DFT results

At the HSE06 level, Se on As's site in Al8SbAs7 (F-43m) (an ordered alloy, on the 24g site with 4 Al neighbours at a mean 2.47 Å) shows a nearest-neighbour distance d_NN of Se (neighbour: Al), charge +1 of 2.54 Å and a displacement of Se from the lattice site in charge state +1 of 0.00 Å.